{"formula": "LaNiIn4", "sg": "#51", "xc": "r2SCAN meta-GGA", "worst-axis ρ0λ [×10⁻¹⁶ Ω m²]": 34.3}
{"formula": "La2GeAt2", "sg": "#166", "xc": "r2SCAN+rVV10", "energy separation between the two highest valence bands [eV]": 0.00}
{"formula": "Nb2MoAu", "sg": "#123", "xc": "r2SCAN meta-GGA", "DOS at EF with SOC [per eV per atom]": 0.87}
{"formula": "Mg2CoRhAs2", "sg": "#72", "xc": "r2SCAN meta-GGA", "magnitude of e²qQ/h at the As site [MHz]": 68.1, "frequency of the uppermost As NQR line [MHz]": 34.3}